Calculated properties

According to DFT-PBE, a nanosheet of Sn₂SeS₃ (biaxially strained in plane by +1.5%) has an EA of 5.36 eV.
At the PBE+D3(BJ) level, a nanosheet of BiSb₃Se₃Te₃ (uniaxial strain of +3% in the sheet plane, transverse to the shortest primitive vector, no Poisson relaxation) (remark: doubtful) shows an EA of 4.98 eV.